Calculated properties

Compound & Symmetry & Case & Theory & Remark & net atomic charge of Cd from Bader analysis, defect charge state +2 [e] \\
\hline
ZrO2 & P42/nmc & Cd on Zr's site & r2SCAN & this charge state isn't settled & 1.38 \\